We ran optB88-vdW on monoclinic As1 Ga1 In1 Sb1 [Cc, #9] (remark: doubtful: it includes the strain energy of another functional's geometry) and found that its energy of mixing from InGaAs2 and InGaSb2 in the I-42d structure is 10.97 meV/atom.